Mg2 N4 Si1 Sn1 (space group No. 82), (100) in-plane biaxial strain of +1.5% by HSE06@PBE => calculated smallest direct gap 3.337 eV
Al2 As1 Ga1 Sb2 (space group No. 156), (10$\bar{1}$0) in-plane biaxial strain of +3% by PBEsol+D3(BJ) => energy relative to the unstrained cell 17.02 meV/atom, mean in-plane stress, positive in tension 3.240 GPa
cubic CaTiO$_3$ (space group No. 221) by DFT (PBEsol) => lowest optical phonon at the zone centre (negative if imaginary) -134.4 cm⁻¹
Pb2Pd3As (space group R-3m) by r2SCAN+SOC (remark: doubtful: it includes the strain energy of another functional's geometry) => energy of formation -0.22 eV per atom